Simulation summary

[DFT (PBEsol)] Pd2CuGa (P4/mmm): lowest q = 0 optical phonon frequency ν_opt (minus sign if imaginary) = 115.8 cm^-1
[DFT (r2SCAN)] Hf5RhRu4 (P4/mmm), +1% biaxial strain in the (001) plane: out-of-plane strain ε⊥ for the (001) orientation = -0.572 %
[DFT (PBEsol)] MgLiCuSnSTe3 (P1): mh* (harmonic average over directions) = 0.452 m₀, median of the optical transition energies = 3.409 eV
[r2SCANh] AgHg2GaTe4 (I-4, No. 82): calculated energy gap = 0.52 eV